C40 niobium disilicide, (0001) facet, film thickness 4.4 Å / RPBE (remark: doubtful: it includes the strain energy of another functional's geometry) / specific surface energy 2.0 J/m2
PdPtGeSi (space group Pmn21), (1 0 0) facet, film thickness 5.4 Å / r2SCAN / specific surface energy 1.4 J/m2
rock salt europous oxide, (1 1 0) facet, film thickness 7.0 Å / r2SCAN (remark: doubtful) / DOS near EF (about ±0.2 eV) 0.731 states/eV per atom / spin polarization near EF 99.99 %
Zn4ScNaN4 (space group P2/m), (1 0 0) facet, film thickness 5.8 Å / PBE0 / ionization potential (IP) 4.4 eV